First-principles data

Ni6AgAl [P4/mmm] | DFT-r2SCAN | Re(ε) at 633 nm -11 | imaginary relative permittivity (2nk) at 633 nm 18
LiSr2Pd4As3 [P-4m2] | DFT-r2SCAN | Re(ε) at 633 nm -3.1 | imaginary relative permittivity (2nk) at 633 nm 10
GdAl3C3 [P63/mmc] | DFT-r2SCAN | Re(ε) at 633 nm 11 | imaginary relative permittivity (2nk) at 633 nm 5.7
TiNi5Al2 [I4/mmm] | DFT-r2SCAN | Re(ε) at 633 nm -4.1 | imaginary relative permittivity (2nk) at 633 nm 34
NbNiRuZn [I-4m2] | DFT-r2SCAN | Re(ε) at 633 nm 9.6 | imaginary relative permittivity (2nk) at 633 nm 35
Ca2RhZn3 [P63/mmc] | DFT-r2SCAN | Re(ε) at 633 nm -6.6 | imaginary relative permittivity (2nk) at 633 nm 15
MoPd3 [R-3m] | DFT-r2SCAN | Re(ε) at 633 nm -14 | imaginary relative permittivity (2nk) at 633 nm 34
ScZr5Ru4 [P4/mmm] | DFT-r2SCAN | Re(ε) at 633 nm 6.3 | imaginary relative permittivity (2nk) at 633 nm 25
Hf2Au6In [C2/m] | DFT-r2SCAN | Re(ε) at 633 nm 0.43 | imaginary relative permittivity (2nk) at 633 nm 23
HfCu3 [Pmmn] | DFT-r2SCAN | Re(ε) at 633 nm 1.0 | imaginary relative permittivity (2nk) at 633 nm 15
Ac4NiRhBr2 [P2/m] | r2SCAN+rVV10 | Re(ε) at 633 nm 1.8 | imaginary relative permittivity (2nk) at 633 nm 7.1
Zr4IrAg [P4/mmm] | DFT-r2SCAN | Re(ε) at 633 nm -0.57 | imaginary relative permittivity (2nk) at 633 nm 26
Ba2Zn3Si4 [C2/m] | DFT-r2SCAN | Re(ε) at 633 nm 6.0 | imaginary relative permittivity (2nk) at 633 nm 20
Ir3CuGa4 [I4/mmm] | DFT-r2SCAN | Re(ε) at 633 nm -5.8 | imaginary relative permittivity (2nk) at 633 nm 23
SmAgAs2 [Pnma] | DFT-r2SCAN | Re(ε) at 633 nm 11 | imaginary relative permittivity (2nk) at 633 nm 18
PdAg3 [I4/mmm] | DFT-r2SCAN | Re(ε) at 633 nm -7.8 | imaginary relative permittivity (2nk) at 633 nm 10
Ag5Sb [Cmmm] | DFT-r2SCAN | Re(ε) at 633 nm -8.6 | imaginary relative permittivity (2nk) at 633 nm 15
La2Rh3GeSi4 [P-4m2] | DFT-r2SCAN | Re(ε) at 633 nm -2.9 | imaginary relative permittivity (2nk) at 633 nm 14
Ni3Zn2 [R-3m] | DFT-r2SCAN | Re(ε) at 633 nm -5.6 | imaginary relative permittivity (2nk) at 633 nm 15
ZrRhP [Pnma] | DFT-r2SCAN | Re(ε) at 633 nm 9.0 | imaginary relative permittivity (2nk) at 633 nm 27
ZnSc4Se3 [Cmmm] | DFT-r2SCAN | Re(ε) at 633 nm -0.87 | imaginary relative permittivity (2nk) at 633 nm 10
Ca2Pd3As [R-3m] | DFT-r2SCAN | Re(ε) at 633 nm -5.2 | imaginary relative permittivity (2nk) at 633 nm 11
SrPd2In2 [C2/m] | DFT-r2SCAN | Re(ε) at 633 nm -11 | imaginary relative permittivity (2nk) at 633 nm 13
Sc3Mg2Ru [P4/mmm] | DFT-r2SCAN | Re(ε) at 633 nm -3.0 | imaginary relative permittivity (2nk) at 633 nm 16
Y2ScMg6 [P6/mmm] | DFT-r2SCAN | Re(ε) at 633 nm -9.2 | imaginary relative permittivity (2nk) at 633 nm 15
HfPd7Ge2 [I4/mmm] | DFT-r2SCAN | Re(ε) at 633 nm 13 | imaginary relative permittivity (2nk) at 633 nm 31
ScNi5Al4 [P4/mmm] | DFT-r2SCAN | Re(ε) at 633 nm -0.88 | imaginary relative permittivity (2nk) at 633 nm 8.8
Ir6Ga3Sn2B2 [P-62m] | DFT-r2SCAN | Re(ε) at 633 nm -0.28 | imaginary relative permittivity (2nk) at 633 nm 17
Sr2RhPt3Sn4 [P-4m2] | DFT-r2SCAN | Re(ε) at 633 nm -9.5 | imaginary relative permittivity (2nk) at 633 nm 13
Y2NiC4 [Ibam] | DFT-r2SCAN | Re(ε) at 633 nm 2.2 | imaginary relative permittivity (2nk) at 633 nm 12
Au5Bi [Cmmm] | DFT-r2SCAN | Re(ε) at 633 nm -19 | imaginary relative permittivity (2nk) at 633 nm 25
CaLaMg10 [Pmmm] | DFT-r2SCAN | Re(ε) at 633 nm -15 | imaginary relative permittivity (2nk) at 633 nm 18